Simulation summary

With DFT-r2SCAN, we obtain for SrBeGeO4 (P63, no. 173) a volume of 12.8 Å³ per atom.
Calculations on CsNb4Si4Sb4 (Cmmm, no. 65) with r2SCAN+rVV10 yield a volume of 24.8 Å³ per atom.